Calculated properties

CCSD(T)//ωB97X-D3(BJ) gives the vapor-phase ligand metathesis of RuHCl(CO)3 with SiH4 giving RuH2(CO)3 and SiH3Cl (remark: not checked against measurements) a heat of reaction ΔH at 298 K of 10.7 kJ/mol.
r2SCAN gives H_i near the interfaces of ZrO2 with a SiO2 interlayer on Si(001) (2.1 Å into a-SiO2 from interface 2 (first SiO2-ZrO2 interface), bonded to 1 O for q = +1, to 1 Zr for q = -1) (remark: one site in one model; shallow levels aren't counted) an energetically favored charge state with EF at the VBM of silicon of 1 e and a q at EF = E_CBM of Si of -1 e.
r2SCAN with HSE06 band edges gives O on the P site in InAl3P4 (indium aluminum phosphide) (P-43m) (chemically ordered alloy, growth conditions giving the lowest formation energy, Δμ(O) = -5.02 eV, Δμ(P) = -0.76 eV with respect to elemental O and P) (remark: not checked against measurements) a ΔEf(q = +1) with the Fermi energy at the VBM of 1.54 eV, a ΔEf(q = 0) with the Fermi energy at the VBM of 3.11 eV, a ΔEf(q = -1) with the Fermi energy at the VBM of 4.50 eV and a formation energy with the Fermi level at midgap of 2.74 eV.
r2SCAN+rVV10 gives an unsupported 6-cation-layer (001) slab cleaved from ferroelectric o-ZrO2 (Pca21) (polar axis: c, cell: 1x2 (53 Å²), adsorbates per cell: 2 each of OH⁻ (positive face) and H⁺ (negative face), dopants per cell: 2 Gd on Zr sites (middle layers), O vacancies per cell: 1) (remark: not checked against measurements; the doped film is only metastable) an average ECN of Gd of 5.8, a ⟨d_bond⟩ of Gd of 2.271 Å, an average net Bader charge per Gd atom of 2.09 e, a d_min(Gd–Gd) of 3.46 Å, a minimum distance r_min from Gd to the O vacancy site of 1.94 Å and a mean bond-vector change far from the dopant atoms of 0.15 Å.
r2SCAN predicts that a Ga atom (with a share of the trapped electrons; neighbours O at 1.89, 1.90 and 1.93 Å; nearest metal Ga at 2.56 Å; 1.77 Å from the defect) at an O vacancy (charge 0; the missing O was bonded to 3 Ga; nearest metals Ga at 1.5 Å, Ga at 1.8 Å, Ga at 2.4 Å, Ga at 2.9 Å and In at 3.6 Å) in amorphous indium gallium oxide with an atomic In:Ga ratio of 1:5 (remark: such values missed their lab check; a learned potential made the glass) has a ⁷¹Ga QCC (C_Q) of -23.0 MHz and an EFG asymmetry parameter η of 0.58.
BEEF-vdW on rev-vdW-DF2 geometries gives an ordered monolayer of the sulfonic acid C6H6O3S (R-SO3H → RSO3* + ½ H2, R = phenyl) on bare Cu(100) (5.26 molecules per nm², 2 per cell) (remark: not checked against measurements) a SAM formation energy per molecule vs the unfunctionalized surface and gas-phase precursor (negative if exothermic) of -0.71 eV and a work function of the unfunctionalized surface of 4.74 eV.
PBEsol on HSE06 geometries predicts that a pair made of Ga on the Sn site and H at an interstitial site in rutile tin(IV) oxide (charge +1, spin 1/2, about C1 symmetry, nucleus: Sn with 6 O at 2.00 to 2.18 Å, 2.18 Å from the atom with the most spin) (remark: the isotropic part lacks core polarization) has an a_iso(¹¹⁹Sn) of 134 MHz and an A_dip(¹¹⁹Sn) (A∥ = A_iso + 2A_dip) of 2.95 MHz.
r2SCAN gives an O atom (bonded to 2 In and 2 Zn; 3.53 Å from the defect) at interstitial H (charge +1; as a hydroxyl; nearest metals In at 2.6 Å, In at 2.6 Å, In at 2.7 Å, Zn at 2.8 Å and Zn at 2.9 Å) in amorphous indium zinc oxide with an atomic In:Zn ratio of 2:1 (remark: not checked against measurements; a learned potential made the glass; without the cell's charged background, about 0.2 eV higher per unit of positive charge; with the core hole its sign may differ) an initial-state O 1s core-level binding energy shift relative to the O average in the defect-free film of 0.16 eV and an initial-state ΔBE(O 1s) vs. the same atom without the defect of -0.01 eV.
r2SCAN predicts that an O atom (bonded to 1 Ga and 3 Zn; 3.05 Å from the defect) at an O vacancy (charge +2; the missing O was bonded to 1 Ga and 2 Zn; nearest metals Zn at 2.0 Å, Zn at 2.7 Å, Ga at 2.7 Å, Zn at 2.8 Å and Zn at 3.0 Å) in amorphous gallium zinc oxide with an atomic Ga:Zn ratio of 1:5 (remark: such values missed their lab check; a learned potential made the glass; includes a lasting rearrangement of the glass) has a nuclear quadrupole coupling constant C_Q of ¹⁷O of 1.88 MHz and an EFG asymmetry parameter η of 0.83.
r2SCAN predicts that Ag on the Mg site in MgO (magnesium monoxide) (μ_tot(q = +1) = 2 μB, μ_tot(q = 0) = 1 μB) has a ΔQ (+1/0) of 1.23 amu^½ Å and a maximum ionic displacement between the +1 and 0 charge states of 0.15 Å.
r2SCAN with half a core hole gives the mean spectrum of 8 random O atoms in amorphous indium gallium oxide with an atomic In:Ga ratio of 2:1 (pristine, quenched model 7, 1 eV broadening, energies calibrated against the measured ZnO peak) (remark: not checked against measurements; a learned potential made the glass) an oxygen K-edge photoabsorption cross section at peak 1 of 2 of 0.99 Mb and an O K-edge absorption cross section at the 2nd of 2 peaks of 0.88 Mb.
r2SCAN gives GaP (F-43m) with a substitutional beryllium concentration of 1.5×10²¹ cm⁻³ (6.25% of the gallium sublattice) (without spin-orbit coupling, periodic arrangement of neutral dopant atoms, undoped bulk r2SCAN cell dimensions) (remark: the same calculation in HSE06 missed its lab check) a calculated change in the gap between the host-like VBM and CBM on doping of 0.010 eV.
HSE06 gives a pair made of S on the C site and F at an interstitial site in 4H-carborundum (P6_3mc) (4H polytype, charge 0, spin 1/2, on the hexagonal site of C, about Cs symmetry, nucleus: Si with 4 C at 1.87 to 1.89 Å, 3.12 Å from the atom with the most spin, mean of 2 alike) (remark: probably depends on the cell's size; rough, as it's sensitive to the k-mesh; the isotropic part lacks core polarization) an isotropic ²⁹Si hyperfine parameter A_iso of -22.1 MHz and an A_dip(²⁹Si) (A∥ = A_iso + 2A_dip) of -1.40 MHz.
PBE0-D3(BJ) on r2SCAN+rVV10 geometries gives the reaction Ge-O + HCl → Ge-Cl + H-O of one molecule with one Ge-O bond in vitreous GeO2 (single typical site: bond length 1.74 Å, Ge under attack with 4 O neighbors, departing O with 2 Ge neighbors and a bond angle of 127°) (remark: a learned potential made the glass; the attacked bond doesn't fully break; a higher saddle may lie on the way) a calculated Γ-point band gap of the cell at the transition state of 5.09 eV.
harmonic transition-state theory on RPBE//rev-vdW-DF2 predicts that the reaction tmm* → CH2C(CH)CH2* + H* on Al/Cu-terminated η2-CuAl(001) (axes b < c < a) (tmm: trimethylenemethane) has a log10 kf(200 °C) in s⁻¹ of -7.0, a log10 kf(300 °C) in s⁻¹ of -3.5, a log10 kf(400 °C) in s⁻¹ of -1.0 and a lg(k_rev/s⁻¹) at 300 °C, site-normalised, unit coverages of 4.1.
HSE06 predicts that a Ga dangling bond (backed by three N) with added O near the interface of Si3N4 on the polar faces of Al0.25Ga0.75N (0.6 Å into the Al0.25Ga0.75N from interface 1, the metal face, (0001), of Al0.25Ga0.75N against Si3N4) (remark: one site in one model; the site was built around H, so may be tight; a lower structure may be missing; the passivant also bonds to other atoms; not checked against measurements) has a ΔE_rxn for passivation at EF = (EC + EV)/2 of Al0.25Ga0.75N (molecular O2 reservoir, negative = exothermic) of -2.78 eV and a passivation reaction energy (negative if exothermic) from H2O, releasing H2 (Fermi level at mid-gap of Al0.25Ga0.75N) of -0.16 eV.
HSE06 on r2SCAN geometries predicts that a Ga atom (neighbours O at 1.77, 1.83, 1.86 and 1.88 Å; nearest metal Ga at 3.03 Å; 2.3 Å from the defect) at interstitial H (charge +1; as a hydroxyl; nearest metals Ga at 2.3 Å, Zn at 2.5 Å, In at 2.6 Å, Ga at 3.0 Å and In at 3.2 Å) in amorphous In-Ga-Zn-O (In:Ga:Zn = 2:3:1) (remark: such values missed their lab check; a learned potential made the glass) has a ⁷¹Ga QCC (C_Q) of -12.8 MHz and an EFG asymmetry parameter η of 0.30.
RPBE on r2SCAN geometries predicts that Ge on Nb's site in amorphous NbN (mean over sites) (remark: not checked against measurements; a learned potential made the glass; other atoms move most in some hops; some hops don't start from their lowest state; sites were chosen for an easy hop of the host's atom) has a vacancy-mediated migration barrier into an adjacent Nb vacancy of 0.53 eV.
RPBE ΔSCF on r2SCAN+rVV10 geometries predicts that an F atom (in F4Ta; bonded to Ta; one of 3 alike) of reacted TaF5 (split into F4Ta (on Si) and F (on Si)) on clean NiSi(010) surface (indexed in Pnma with b as the shortest axis) (0.89 nm⁻² coverage) (remark: not checked against measurements; the thin slab distorts; the surface is metastable, as it has a lower form; other products may be lower) has a ΔEB(F 1s) + Φ(adsorbate-free surface), relative to the average over 5 F bonded to Ta in gaseous TaF5 of -3.25 eV.
r2SCAN gives interstitial Ni at the P core of the perfect 60° dislocation in GaP (F-43m) (Burgers vector 1/2⟨110⟩, line along ⟨110⟩, glide plane (111), core structure: glide set, with a 5/7 ring and a single period, one defect per 15.4 Å of line) a nearest-neighbor distance of Ni at the dislocation core, charge state 0 of 2.10 Å, a Löwdin charge on Ni at the dislocation core in charge state 0 of 0.51 e, a distance of the lowest-energy site from the dislocation core centre, charge state 0 of 0.8 Å and a ΔV/V (Voronoi) of its most favorable site in the clean core (q = 0) of 0.0 %.
ωB97M-V//ωB97X-D3(BJ) gives the gas-phase protolysis ZrCl4 + HBr → ZrBrCl3 + HCl a κ_Eckart (highest TS, 100 °C) of 1.1, a κ_Eckart (highest TS, 200 °C) of 1.1, a κ_Eckart (highest TS, 300 °C) of 1 and a κ_Eckart (highest TS, 400 °C) of 1.
PBEsol predicts that a single silver atom on the (111) face of gold (remark: the same calculation in r2SCAN+rVV10 missed its lab check on barriers) has a surface migration energy by the hopping mechanism, easiest direction of 0.100 eV.
optB88-vdW//rev-vdW-DF2 gives atomic Si adsorbed on Si-terminated Mo3Si(110) precovered with 17.7 F per nm² (1.35 nm² cell) (remark: the same calculation in rev-vdW-DF2 missed its lab check on clean surfaces; the surface itself rearranges; the layer rearranges into a higher form than its reference, and a lower one may exist; an adsorbed state may be short-lived) a formation energy w.r.t. SiH4(g) + H2(g) of 2.63 eV and a coverage-induced change in adsorption energy from the clean surface (positive if weaker) of 3.02 eV.
r2SCAN gives a pair made of B on the Si site and C on the Si site in beta-trisilicon tetranitride (spin magnetic moments of 1 and 0 μB in charge states 0 and -1, respectively, metastable in charge state -1) (remark: the pair isn't bound at some charges; such energies were too low in their lab check) a classical (Franck-Condon) emission energy for radiative electron capture at charge 0 of 3.02 eV and a vertical valence-band-to-defect transition energy, initial charge 0 of 1.96 eV.
CCSD(T)//ωB97X-D3(BJ) gives the gas-phase ion-pair formation e⁻ + TiCl4(NCMe) → TiCl4⁻ + MeCN⁺ + e⁻ (NCMe: acetonitrile) (remark: not checked against measurements; some of this molecule's thresholds have a large triples correction) an Eth (thermochemical, 0 K) of 9.81 eV.
harmonic transition-state theory on r2SCAN+rVV10//rev-vdW-DF2 gives the reaction H2* → 2 H* on Si-terminated MnP-type RhSi(011) (axes b < a < c) precovered with 15.2 H per nm² (1.58 nm² cell) (remark: the same calculation in rev-vdW-DF2 missed its lab check on clean surfaces' barriers) a log10 kf(200 °C) in s⁻¹ of 8.3, a log10 kf(300 °C) in s⁻¹ of 8.6, a log10 kf(400 °C) in s⁻¹ of 8.8 and a lg(k_rev/s⁻¹) at 300 °C, site-normalised, unit coverages of 12.4.
r2SCAN predicts that an O atom (bonded to 1 In and 3 Zn; 3.15 Å from the defect) at an O vacancy (charge 0; the missing O was bonded to 4 Zn; nearest metals Zn at 1.6 Å, Zn at 1.7 Å, Zn at 1.8 Å, Zn at 2.4 Å and Zn at 3.4 Å) in amorphous indium zinc oxide with an atomic In:Zn ratio of 1:2 (remark: not checked against measurements; a learned potential made the glass; with the core hole its sign may differ) has an initial-state O 1s core-level binding energy shift relative to the O average in the defect-free film of -0.13 eV and an initial-state ΔBE(O 1s) vs. the same atom without the defect of -0.07 eV.
ωB97X-D3(BJ) gives the reactant complex of the gas-phase ligand exchange MoH2(EtCp)2 + AlH3 → MoH3(EtCp) + AlH2(EtCp) (singlet) a scissile Mo–C bond distance of 2.25 Å, a Mayer bond order of the reaction's scissile Mo–C bond of 2.46, a scissile Al–H bond distance of 1.61 Å, a Mayer bond order of the reaction's scissile Al–H bond of 0.90, a distance between the Mo and H atoms that become bonded in the reaction of 3.62 Å and a molybdenum-hydrogen bond order from Mayer analysis for the bond that the reaction forms of 0.00.
harmonic transition-state theory on rev-vdW-DF2 gives the reaction RuCl4* → RuCl3* + Cl* on Al-terminated RuAl(100) precovered with 6.5 CH3 per nm² (in-plane cell area 1.07 nm²) (remark: this method missed its lab check on clean surfaces' barriers; the layer rearranges into a higher form than its reference, and a lower one may exist; may be too fast, as any rise to the separated fragments isn't counted) a log10 kf(200 °C) in s⁻¹ of 9.7, a log10 kf(300 °C) in s⁻¹ of 10.3, a log10 kf(400 °C) in s⁻¹ of 10.7 and a log10(sr) at 300 °C, with sr the reactive sticking coefficient without blocking by the layer of 0.0.
harmonic transition-state theory on RPBE//rev-vdW-DF2 predicts that the reaction Ni(CH2CHCH2)(Cp)* → Ni(cyclo[CCHCHCHCH])(CH2CHCH2)* + H* on Ni-terminated δ-Ni2Si(100) (axes b < a < c) precovered with 4.8 I per nm² (in-plane cell area 1.05 nm²) (remark: the layer rearranges into a higher form than its reference, and a lower one may exist; may be too fast, as any rise to the separated fragments isn't counted; the reactant is unbound in this method, so this means little) has a log10 kf(200 °C) in s⁻¹ of -17.5, a log10 kf(300 °C) in s⁻¹ of -12.4 and a log10 kf(400 °C) in s⁻¹ of -8.8.
HSE06 on r2SCAN geometries gives a Ga atom (bonded to 4 O; 3.61 Å from the defect) at interstitial H (charge -1; as H on metal; nearest metals Ga at 1.7 Å, Zn at 1.7 Å, Zn at 2.7 Å, Ga at 3.3 Å and Ga at 3.3 Å) in amorphous-phase InGaZnO4 (remark: such values missed their lab check; a learned potential made the glass; usually not the lowest form at this charge; includes a lasting rearrangement of the glass) a ⁷¹Ga QCC (C_Q) of 25.8 MHz.
HSE06 on r2SCAN geometries predicts that a Zn atom (bonded to 4 O; 3.82 Å from the defect) at an O vacancy holding one H (charge -1; as H on metal; the missing O was bonded to 2 In, 1 Ga and 1 Zn; nearest metals Zn at 1.9 Å, In at 2.3 Å, In at 2.3 Å, Ga at 2.5 Å and In at 3.4 Å) in amorphous In-Ga-Zn-O (In:Ga:Zn = 1:2:1) (remark: such values missed their lab check; a learned potential made the glass; it may ionize in a larger cell; metals trap two of the electrons, and in HSE06 such forms are almost never as stable as charge +1) has a C_Q(⁶⁷Zn) of 16.6 MHz.